Ca2Ag3Ga (space group Cm)
functional: r2SCAN meta-GGA
mean distance from the Ag site to its first shell of neighbours: 3.061 Å